According to transition-state theory on r2SCAN-D4//PBE0-D3(BJ), the gas-phase reaction In(dmap)3 + H2O → In(OH)(dmap)2 + Hdmap (dmap: 1-dimethylamino-2-propoxo) (remark: not checked against measurements; the saddle lies below the separated products; the reactants first form a complex; the barrier from the reactants' complex may be much higher) has a log10 of the rate per molecule in s⁻¹ under 100 Pa of the co-reactant (200 °C) of 4.4, a log10 of the rate per molecule in s⁻¹ under 100 Pa of the co-reactant (300 °C) of 4.0 and a log10 of the rate per molecule in s⁻¹ under 100 Pa of the co-reactant (400 °C) of 3.7.
At the transition-state theory on RPBE//r2SCAN+rVV10 level, the reaction SiH2Cl2(g) → SiHCl2* + H* (dissociative adsorption) at the two atoms of one dimer (bare Si and bare Si) on otherwise Cl-covered Si(001)-2×1 (2.36 nm² cell) (remark: r2SCAN+rVV10 missed its lab check on barriers) shows a log10 of the rate of crossing the barrier in s⁻¹ (from the gas at 1 Torr, per free site, 400 °C) of -3.5, a log10 of the rate of crossing the barrier in s⁻¹ (from the gas at 1 Torr, per free site, 600 °C) of -2.4, a log10 of the rate of crossing the barrier in s⁻¹ (from the gas at 1 Torr, per free site, 800 °C) of -1.6 and a log10 of the rate of crossing the barrier in s⁻¹ (from the gas at 1 Torr, per free site, 1000 °C) of -1.1.
According to transition-state theory on r2SCAN+rVV10, the reaction WF6 → WF5* + F* (opening one of the surface's Si-O bonds) on amorphous SiO2 with 4.1 OH per nm² (1.45 nm² cell, gas at 10 Pa) (remark: this method missed its lab check on sticking probabilities; one patch of a glass that a learned potential made; the slab has a lower form; with estimated vibrations) has a log10 of the prefactor of the reaction from the adsorbed state in s⁻¹ (250 °C) of 10.6 and a log10 of the rate constant of the reaction from the adsorbed state in s⁻¹ (250 °C) of 3.3.
According to DD-r2SCAN, nitrogen-site phosphorus (P_N) in β-silicon nitride in P63/m, hexagonal (N site type: 3 × Si at mean 1.73 Å, spin polarization 0 μB at q = +2 and 1 μB at q = +1) (remark: one charge is never the lowest (negative U); such values missed their lab check) has an emission width at 0 K (electron capture at charge +2) of 0.64 eV.
According to r2SCAN-D4//ωB97X-D3(BJ), dissociative electron capture by gaseous CF3CH=CHF to yield CF3CCHF and H⁻ (parent molecule: (E)-1,3,3,3-tetrafluoropropene) (remark: not checked against measurements) has a thermochemical threshold energy at 0 K of 4.07 eV.
According to RPBE//r2SCAN+rVV10, the reaction O-H* + O-Sn(NMe2)3* → (O)2Sn(NMe2)2* + HNMe2 (later ligand exchange; following O-H* + Sn(NMe2)4 → O-Sn(NMe2)3* + HNMe2; the grafted Sn is bonded to one O and one OH of the surface) on hydroxylated wurtzite ZnO(0001), with 5.6 bridging OH per nm² (1.08 nm² cell) (remark: r2SCAN+rVV10 missed its lab check on barriers; the polar slab has an unscreened field) has an activation barrier of 0.02 eV, a reverse barrier (from the adsorbed products) of 0.80 eV and an overall barrier (largest rise from any state to a later one, desorption included) of 0.02 eV.
According to DD-r2SCAN, hafnium-site ruthenium (Ru_Hf) in m-hafnia (spin-polarized, total moment 2 μB at charge state +2 and 3 μB at charge state +1) (remark: the host itself traps this carrier about as well) has a transition level above valence band (+2/+1) of 0.66 eV and a transition level below conduction band (+2/+1) of 5.92 eV.
According to binary-encounter-Bethe (BEB) theory on Hartree-Fock orbitals with an ωB97M-V threshold, gaseous RuO3F2 (name: difluorotrioxoruthenium) (remark: not checked against measurements; its ionization threshold is unsure; Hartree-Fock's electronic state may differ from DFT's; spin-contaminated) has a total electron-impact ionization cross section at 200 eV of 7.91 Å², a total electron-impact ionization cross section at 500 eV of 5.30 Å² and a total electron-impact ionization cross section at 1000 eV of 3.39 Å².